Simulation summary

ωB97M-V//ωB97X-D3(BJ) predicts that the dissociative attachment of a free electron to VO2F (gas phase, products VOF⁻ and O) (remark: not checked against measurements; unsure, as CCSD(T) disagrees) has a thermochemical onset at 0 K of 3.58 eV. ωB97M-V//r²SCAN+rVV10 gives MoF6 adsorbed on amorphous Ta2O5 with 4.7 OH per nm² (1.27 nm² cell) (remark: not checked against measurements; includes a surface proton's move; one patch of a glass that a learned potential made; the slab has a lower form) a molecular adsorption energy, E(surface + molecule) − E(surface) − E(molecule) of -1.52 eV.